Formula	Space group	Case	Method	Remark	Result
nonpolar orthorhombic Pbcn polymorph of HfO<sub>2</sub> at an Gd cation fraction of 6.25% and a compensating O-vacancy site fraction of 1.56%	-	clamped to the polar phase's (001) plane at -3% biaxial strain, in its own lowest orientation, one quasi-random Hf30Gd2O63 cell	HSE06 on r²SCAN+rVV10 geometries	not checked against measurements; 4f levels left out	theoretical E<sub>g</sub> (counting any defect levels) 4.82 eV
purple plague (AuAl<sub>2</sub>)	#225	silver diffusing by the vacancy mechanism, on Al's site, paired with a vacancy of Al	r²SCAN	not checked against measurements; activation energies built on it missed their lab check	3D migration barrier 1.04 eV; highest saddle-point energy for solute jumps, relative to the most stable solute–vacancy pair 0.68 eV
Si-O bond breaking by OH⁻(aq) in SiO<sub>2</sub> modeled as a Si(OH)<sub>2</sub>F-OSiH<sub>3</sub> cluster	-	6 further explicit waters, etchant at 1 mol/L, associative path	PBE0-D3(BJ)/SMD//B3LYP-D4	this method missed its lab check	ΔG<sub>PC</sub> relative to isolated reactants (T = 25 °C) -31.3 kJ/mol
HZO (HfZrO<sub>4</sub>)	#7	point defect Co<sub>Hf</sub>, polar orthorhombic phase, Hf and Zr in alternate (001) planes, charge 0, spin 5/2, about C1 symmetry, nucleus: Zr with 7 O at 2.05 to 2.29 Å, 3.65 Å from the atom with the most spin	r²SCAN on HSE06 geometries	hardly checked against measurements for such a metal; a lower, rearranged state exists; the isotropic part is numerically unsure by about 3 MHz; the isotropic part lacks core polarization; in a test radical the isotropic part was over 25% off the all-electron value	⁹¹Zr isotropic hyperfine coupling constant -2.20 MHz
bare Ge(100), with buckled dimers (p(2×2))	-	surface Ge atom (bonded to 3 Ge, and to N of the adsorbate; 0.6 Å below the adsorbate-free surface's top heavy atom; one of 2 alike) beside intact adsorbed HfCp(NMe2)3, coverage 0.78 per nm²	HSE06 ΔSCF on r²SCAN+rVV10 geometries	its lab check passed, but had no case like this; partly dissociated, with a bond stretched by over 18%; a 3p hole stands in for the 3d one	Ge 3d5/2 core ionization energy (relative to the vacuum level of the surface with no adsorbate, calibrated using one experimental peak) 34.17 eV; Ge 3d5/2 binding energy shift relative to the substrate peak 0.35 eV
the gas-phase reaction CH2CCHCHCHCCH → CHCCHCCHCCH + H2	-	-	rev-vdW-DF2//PBE0-D3(BJ)	the same calculation in ωB97M-V missed its lab check on main-group barriers	activation enthalpy of an individual reaction step at 298 K 324.8 kJ/mol
Al-P bond breaking by OH⁻(aq) in AlP modeled as an Al(OH)<sub>2</sub>(H<sub>2</sub>O)-PH<sub>2</sub> cluster	-	3 further explicit waters, etchant at 1 mol/L, hydrolysis	ωB97M-V/C-PCM//B3LYP-D4	this method missed its lab check; the metal has fewer neighbors than in many solids, so may react far more easily than its film; the metal may hold too few waters; ωB97M-V's barriers on metals are below measured ones	maximum Gibbs energy rise from the reactants or any minimum to a later transition state at 25 °C 36.2 kJ/mol; decadic logarithm of the Eyring–Polanyi rate per bond in s⁻¹ at 25 °C with etchant at 1 mol dm⁻³ 6.4
As dangling bond on an As–As pair whose other back-bonds go to two Ga, near the Al<sub>2</sub>O<sub>3</sub>/As-terminated GaAs(001) interface	-	1.2 Å into the GaAs from interface 1, the upper As-terminated (001) face of GaAs against Al2O3, total charge 0, reaction: As-H → bare As + H in a nearby bond	RPBE + transition-state theory with a kT/h prefactor	one path at one site in one model; not checked against measurements	log10(k<sub>f</sub>/s⁻¹) with zero-point energy correction at 125 °C 1.5; log10(k<sub>f</sub>/s⁻¹) with zero-point energy correction at 400 °C 6.4
(100) surface of HfF<sub>4</sub> with one extra HfF<sub>4</sub> unit	-	reaction Hf(CO)* + 4 F* → HfF4(CO)(g) at the added Hf atom (originally bonded to 6 F), 1.52 nm² cell	RPBE//r²SCAN+rVV10	not checked against measurements	E<sub>des</sub>(etch product) -0.09 eV
HfO2/SiO2 on Si0.75Ge0.25(001) strained to Si	-	Si vacancy with added 2 H (charge -1; spin moment 1 μB; 2.5 Å into the Si0.75Ge0.25 from the Si0.75Ge0.25/SiO2 interface at the channel's upper face; nearest its centre are H at 0.9 Å, H at 0.9 Å and Si at 2.3 Å) in a stack	PBEsol on HSE06 geometries	atoms' shifts narrowly missed their lab check; one small model of the interface; the alloy is an ordered stand-in	initial-state Si 2p binding energy shift due to the defect, for a single atom 3.8 Å from the defect centre -0.24 eV; initial-state Ge 2p binding energy shift due to the defect, for a single atom 3.8 Å from the defect centre -0.19 eV; initial-state Si 2p binding energy shift due to the defect, for a single atom 3.9 Å from the defect centre -0.19 eV; initial-state Ge 2p binding energy shift due to the defect, for a single atom 3.9 Å from the defect centre -0.21 eV; initial-state Si 2p binding energy shift due to the defect, for a single atom 4.0 Å from the defect centre -0.33 eV; initial-state O 1s binding energy shift due to the defect, for a single atom 4.2 Å from the defect centre -0.10 eV
platinum dialuminide (PtAl<sub>2</sub>)	#225	calcium diffusing by the vacancy mechanism, on Al's site, paired with a vacancy of Al, rich limits set by the pure elements or spontaneous vacancies, ignoring other compounds	RPBE on r²SCAN geometries	the same calculation in r2SCAN missed its lab check; diffusion in real samples may be far faster	E<sub>a</sub> for diffusion, equilibrium c<sub>v</sub>, Pt-rich 1.08 eV; E<sub>a</sub> for diffusion, equilibrium c<sub>v</sub>, Al-rich 2.40 eV
wurtzite-structure ZnO with 25% of its cation sites occupied by Be	-	(0001) film at -1% biaxial strain, one quasi-random Zn36Be12O48 cell, lowest unconstrained path found for polarization reversal in 48 formula units	HSE06 on r²SCAN+rVV10 geometries	not checked against measurements	ferroelectric switching barrier 33.0 meV per formula unit
monoclinic hafnia	#14	Ta<sub>Hf</sub>–H<sub>i</sub> center, net spin 1 μB at charge -1 and 2 μB at charge -2, in a metastable form at charge -1	r²SCAN	the pair isn't bound at some charges	mass-weighted lattice relaxation ΔQ between the -1 and -2 charge states 1.81 amu^½ Å; largest shift in atomic position between the relaxed -1 and -2 charge states 0.14 Å
zinc-blende gallium arsenide	-	O<sub>As</sub>–Si<sub>Ga</sub> center, charge -1, spin 1/2, about Cs symmetry, nucleus: O with 1 Si at 1.60 Å and 1 Ga at 1.95 Å, part of the defect, 2.95 Å from the atom with the most spin	HSE06	this charge is never the stable one	oxygen-17 quadrupole coupling constant (QCC) -6.32 MHz; asymmetry parameter η 0.20; Voronoi spin population of the atom 0.028 electrons; integrated p spin density inside the atomic PAW sphere 0.012 electrons
reaction CO<sub>2</sub>* → CO* + O* on Al-terminated RuAl(100) precovered with 11.2 CO per nm²	-	1.07 nm² cell	optB88-vdW//rev-vdW-DF2	the same calculation in rev-vdW-DF2 missed its lab check on clean surfaces' barriers; the layer rearranges into a higher form than its reference, and a lower one may exist; it binds differently on the clean surface	change in apparent activation energy relative to the clean surface, both measured from the gas phase 1.71 eV
hafnium silicate (HfSiO<sub>4</sub>)	#141	Al<sub>Si</sub>–Ti<sub>Hf</sub> center, charge +2, spin 3/2, about C1 symmetry	HSE06	-	combined contribution of all aluminum atoms to the net spin magnetisation -0.01 electrons; combined contribution of all hafnium atoms to the net spin magnetisation -0.04 electrons; combined contribution of all oxygen atoms to the net spin magnetisation 3.09 electrons; combined contribution of all silicon atoms to the net spin magnetisation -0.01 electrons; combined contribution of all titanium atoms to the net spin magnetisation -0.04 electrons
aluminum oxide (Al<sub>2</sub>O<sub>3</sub>)	-	Al PKA, corundum structure, bonded to 6 O, 190-atom cell at 0 K, kicked along [0.22 -0.47 0.25 1], 41° from pointing at a bonded neighbour, on a line that passes 0.7 Å from the Al atom 2.6 Å ahead	r²SCAN molecular dynamics	not checked against measurements	stored energy of the relaxed damage for a recoil energy of 39.1 eV 3.71 eV; stored energy of the relaxed damage for a recoil energy of 42.8 eV 3.71 eV
As dangling bond (backed by one Al, one Ga and one In) with added SH near the interface of Al2O3 on As-terminated In0.5Ga0.5As(001)	-	0.8 Å into the In0.5Ga0.5As from interface 2, the lower As-terminated (001) face of In0.5Ga0.5As against Al2O3	r²SCAN	one site in one model; the carrier is trapped on other atoms nearby; the site was built around H, so may be tight; a lower structure may be missing; the passivant also bonds to other atoms; includes a wider rearrangement of the stack; a nearby site is lower; a lower state of another sort isn't counted; not checked against measurements	dissociation energy into the defect plus a free SH radical (positive if bound), charge 0 conserved 2.16 eV
amorphous Ga-Zn oxide (Ga:Zn = 5:1)	-	O atom (neighbours Ga at 1.85 Å (which has 4 O), Ga at 1.92 Å (4 O), Ga at 1.99 Å (4 O); 2.22 Å from the defect) at an O vacancy (charge +2; the missing O was bonded to 4 Ga; nearest metals Ga at 1.9 Å, Ga at 2.1 Å, Ga at 2.2 Å, Ga at 2.4 Å and Ga at 3.6 Å), 1 eV broadening, energy scale calibrated to ZnO's measured peak	r²SCAN with half a core hole	such values missed their lab check; a learned potential made the glass	X-ray absorption onset E<sub>onset</sub> at the O K edge (0.25 Mb criterion) 532.78 eV; center of mass of the O K-edge XAS spectrum between 528 and 548 eV 538.96 eV; O K-edge XAS peak position (1st of 2 peaks) 534.6 eV; position of the 2nd of 2 oxygen K-edge absorption peaks 537.9 eV
polar o-phase (Pca21) ZrO<sub>2</sub> (010) film with 6 layers of metal ions and vacuum on both sides	-	polar axis c, with 2 HF taken up on each face per 27 Å² cell	r²SCAN+rVV10	not checked against measurements; sensitive to the arrangement of H	vacuum-level difference ΔE<sub>vac</sub> between the two sides (absolute value) 0.00 eV
atomic F adsorbed on Al/Cu-terminated η2-CuAl(001) (axes b < c < a)	-	-	detailed balance with unit sticking on rev-vdW-DF2	this method missed its lab check on binding energies	log10(k<sub>des</sub>/s⁻¹) at 200 °C -47.1; log10(k<sub>des</sub>/s⁻¹) at 300 °C -36.4; log10(k<sub>des</sub>/s⁻¹) at 400 °C -28.9
amorphous form of InGaZnO<sub>4</sub>	-	Ga atom (bonded to 4 O; to 5 O without the defect; 2.36 Å from the defect) at an O vacancy (charge +2; the missing O was bonded to 2 In and 2 Ga; nearest metals In at 2.2 Å, Ga at 2.3 Å, Ga at 2.4 Å, In at 2.7 Å and Ga at 3.3 Å)	HSE06 on r²SCAN geometries	such values missed their lab check; a learned potential made the glass	gallium-71 quadrupolar coupling C_Q 9.9 MHz
boron nitride (BN)	#216	point defect Mn<sub>B</sub>, net spin 1 μB at charge +1 and 2 μB at charge 0, in a metastable form at charge 0	DD-r²SCAN	a lower electronic state was found; such values missed their lab check	spectral width of the emission at T = 0 K (e⁻ capture, initial q = +1) 0.52 eV; photoluminescence linewidth at 0 K for recombination of a valence-band hole with the defect in charge state 0 0.55 eV
β-Si3N4	P63/m	Mg on Si's site next to P on Si's site, charge +1, spin 1, about C1 symmetry, nucleus: Si with 4 N at 1.71 to 1.74 Å, 1.74 Å from the atom with the most spin	r²SCAN on HSE06 geometries	-	Voronoi spin population of the atom 0.002 electrons